KLuCr2O8 (P-3m1) by r²SCAN shifted to the HSE06 gap => n_⊥c (λ = 589 nm) 2.01, refractive index along the c axis at 589 nm 2.03
ScRu6Ga5 (Immm, no. 71) by r²SCAN => J_s 0.12 T, DOS spin polarization at E_F -34 %
Li2PbO3 (C2/c, no. 15) by r²SCAN with spin–orbit coupling => spin-orbit-induced spin splitting in the valence band 0.00 meV, coefficient α of the SOC-induced valence-band spin splitting 0.00 eV Å, spin-splitting energy ΔE (CB) 0.00 meV, CB spin-splitting coefficient α 0.00 eV Å
In4Se3S (Pmn21) by r²SCAN+rVV10 => volume per atom 32 Å³/atom
Tl2SbOF5 (I4mm, no. 107) by r²SCAN+rVV10 => in-plane (ab) hole effective mass 0.96 m0
Tl8SeI3Cl3 (R-3m, no. 166) by r²SCAN+rVV10 => Cl-site V_zz -1.49 ×10²¹ V/m², η_Q(Cl) 0.73, Cl quadrupolar coupling magnitude 2.95 MHz, highest-frequency Cl NQR line 1.60 MHz
C12H34Gd2N2O26P4 (P-1) by r²SCAN+rVV10 => Pugh's ductility index (B/G) 1.97, longitudinal sound velocity 4.70 km/s, transverse sound velocity 2.58 km/s, average acoustic velocity 2.88 km/s, Debye temperature θ_D 409 K, κ_ph,min 1.2 W/m-K
Ti6TaCo5 (Immm) by r²SCAN => volume per atom 14 Å³/atom
TlCuSnCl6 (P-31c, no. 163) by r²SCAN+rVV10 => Tl 6s PDOS per atom integrated over occupied states 2.0, centre of gravity of the occupied Tl 6s states with respect to the top of the valence band -4.69 eV, Tl 6p PDOS per atom integrated over occupied states 0.7, Cu 3d PDOS per atom integrated over occupied states 9.8, centre of gravity of the occupied Cu 3d states with respect to the top of the valence band -0.61 eV, Sn 5s PDOS per atom integrated over occupied states 0.9
CrRuIr2 (P4/mmm, no. 123) by r²SCAN => absolute local spin moment on Cr including SOC 2.35 Bohr magnetons, absolute local spin moment on Ru including SOC 0.81 Bohr magnetons, absolute local spin moment on Ir including SOC 0.34 Bohr magnetons, total spin mag. moment incl. SO coupling 0.89 μB per formula unit
Cs3In2Cl9 (R-3c, no. 167) by r²SCAN+rVV10 => centre of gravity of the occupied Cl 3p states with respect to the top of the valence band -1.06 eV
BaSr2F7 (C2/m) by r²SCAN => distance between nearest fluorine atoms 2.16 Å, Sr–F nearest-neighbor distance 2.49 Å, Ba–F nearest-neighbor distance 2.62 Å